| Compound | Case | Functional | Remark | Result |
|---|---|---|---|---|
| HfF$_{4}$ (amorphous) | ligand transfer F* + Hacac → acac* + HF, which hands acac to a top Hf atom (originally bonded to 6 F), in-plane supercell area: 1.39 nm2 | r²SCAN+rVV10 | one site of one small amorphous model | O-Hf separation at the saddle point (bond formed in the reaction) 2.07 Å; H-F separation at the saddle point (bond formed in the reaction) 1.22 Å; r(H-O) at the TS, bond broken 1.13 Å; r(F-Hf) at the TS, bond broken 2.13 Å; lower limit of the imaginary vibrational frequency at the transition state 437 cm^-1 |
| clean TiN(100) | reaction Ru(EtCp)(dmpd) → Ru(dmpd)* + EtCp* (Ru(EtCp)(dmpd) = (2,4-dimethylpentadienyl)(ethylcyclopentadienyl)ruthenium) at a full inhibitor layer of ethanol (bound by EtOH → C2H5O* + ½ H2; 6.7 per nm²), 1.78 nm² surface unit cell, gas-phase pressure of 10 Pa | transition-state theory on optB88-vdW//r²SCAN+rVV10 | not checked against measurements; a surface atom is drawn up, over an unknown barrier; from a constrained structure, not a true saddle; the final products' energy is unknown; with estimated vibrations | log10 of the net rate per site in s⁻¹ at 150 °C, for this reaction in the absence of competing ones -69.5; log10 of the net rate per site in s⁻¹ at 250 °C, for this reaction in the absence of competing ones -56.5; log10 of the net rate per site in s⁻¹ at 350 °C, for this reaction in the absence of competing ones -47.6 |
| an O vacancy in amorphous In-Ga-Zn oxide (In:Ga:Zn = 2:1:1) | 171-atom sample no. 1 | HSE06 (relaxed in HSE06) | a learned potential made the glass; not checked against measurements; corrected for the glass's own relaxation | E$_{m}$ (long-range, from the deepest site), q = +2 1.50 eV |
| aqueous conversion of [Ca(C3H2O4)(H2O)7] (square antiprismatic, singlet, ligand bound by 1 carboxyl O) to [Ca(C3H2O4)(H2O)5] (pentagonal bipyramidal, singlet, ligand bound by 2 carboxyl O) | balanced by liquid water; ligand, in any protonation state: malonate | LC-ωPBE-D3(BJ)/SMD//B3LYP-D4 with no outer waters | not checked against measurements | ΔG°(25 °C) -15.6 kJ mol⁻¹ |
| O vacancy in low-density a-InGaZnO$_{4}$ (density 5.53 g/cm³) | - | DD-PBE0 | a learned potential made the glass; not checked against measurements | sample-to-sample standard deviation of the ε(+2/0) charge transition level, each charge state at its most stable site 0.12 eV |
| SiO$_{2}$ (amorphous, 4.1 surface OH per nm²) | Si atom (in C2H8NSi; bonded to 2 H and N, and to O of the surface) of the adsorbed product of the step O-SiH(NMe2)2* → O-SiH2(NMe2)* + MeN=CH2 (earlier: SiH(NMe2)3 binds at O-H and loses NMe2 as HNMe2), at a coverage of 0.69/nm² | r²SCAN ΔSCF on r²SCAN+rVV10 geometries | not checked against measurements; one small patch, and a learned potential made the glass; the surface is metastable, as it has a lower form; the product may have lower forms | core-level Si 2p3/2 binding-energy shift (relative to Si bonded to H and 3 N in gaseous SiH(NMe2)3) 1.47 eV; initial-state part of the Si 2p3/2 shift (relative to Si bonded to H and 3 N in gaseous SiH(NMe2)3) 1.72 eV; final-state (screening) part of the Si 2p3/2 shift (relative to Si bonded to H and 3 N in gaseous SiH(NMe2)3) -0.25 eV |
| clean (0001)-oriented α-Al$_{2}$O$_{3}$ surface | Si atom (bonded to 4 Cl) of intact adsorbed SiCl4, at a coverage of 0.73/nm² | HSE06 ΔSCF on r²SCAN+rVV10 geometries | its lab check passed, but had no case like this; at best metastable, as a reacted form is lower | BE(Si 2p3/2) relative to E$_{vac}$ of the surface prior to adsorption (single-line experimental calibration) 110.00 eV |
| vapor-phase elimination of atomic F from CF$_{3}$OCH$_{3}$ to give CH$_{3}$OCF$_{2}$ | parent molecule: methyl trifluoromethyl ether | CCSD(T)//ωB97X-D3(BJ) | not checked against measurements | 0 K bond dissociation energy 5.47 eV |